Calculated properties

When magnesium diffusion via vacancies in NiAl (Pm-3m) (Ni-substitutional, in a pair with V_Ni, rich limits at Δμi = 0 or zero vacancy formation energy, whichever is reached first, without other compounds) is calculated with optB86b-vdW on r2SCAN geometries (remark: the same calculation in r2SCAN missed its lab check; an upper bound; diffusion in real samples may be far faster), the activation energy for diffusion including vacancy formation in the nickel-rich limit is 3.50 eV and the activation energy for diffusion including vacancy formation in the aluminum-rich limit is 2.44 eV.